When BaAs2 in Pc is calculated with r2SCAN+rVV10, the formation energy is -1.0 eV/atom.
We ran r2SCAN with HSE06 band edges on a Li dopant on a Mg site (Li$_\text{Mg}$) in tetragonal GaMg$_2$CuS$_4$ in I-42m, no. 121 (remark: further charges may be stable) and found that its unpaired electrons (charge 0) is 1 and its unpaired electrons (charge -1) is 0.00.
We ran r2SCAN+rVV10 with HSE06 band edges on a Se self-interstitial (Se$_\text{i}$) in orthorhombic Cd$_4$SeS$_3$ in Pmn2$_1$, no. 31 (defect formation energy minimized over growth conditions) and found that its formation energy with Fermi level in mid gap is 1.54 eV.
When Nb on Hf's site in Hf3TiO8 in P-1 (site 2i at 0.22 0.79 0.77) is calculated with HSE06 hybrid DFT (remark: further charges may be stable), the transition level above valence band (+1/0) is 3.75 eV and the transition level below conduction band (+1/0) is 0.91 eV.